DFT results

Within r²SCAN, Ba$_{3}$SnSe$_{3}$S (R3m) is found to have an atomic volume of 34.7 Å3/atom.
KTiPSe$_{5}$ (C2/m) was studied in r2SCAN+rVV10, where its net magnetization equals 0.00 μB per atom.
Within r²SCAN, KSb$_{3}$O$_{4}$I$_{2}$ (P1) is found to have a net magnetization of 0.00 μB per atom.
Nb12SnGe3 (Fm-3) was studied in r²SCAN, where its net magnetization equals 0.00 μB per atom.